Computed values

TiN/AlN/TiN stack in short circuit ((0001)-oriented wurtzite film, Ti-terminated (111) electrodes), 8 cation planes thick, rock-salt TiN strained to fit the film, abrupt single-domain model, with 1/3 N removed for each outermost cation at its top interface, polarized away from the top interface, at the interface that the polarization points away from; r2SCAN+rVV10 (remark: not checked against measurements); surface density of contacts between the film's N and the electrode's Ti 24.0 per nm²; minimum d(N–Ti) across the interface (film N, electrode Ti) 2.29 Å; average N(film)–Ti(electrode) contact distance 2.30 Å; surface density of contacts between the film's Al and the electrode's Ti 36.0 per nm²; minimum d(Al–Ti) across the interface (film Al, electrode Ti) 2.75 Å; average Al(film)–Ti(electrode) contact distance 2.77 Å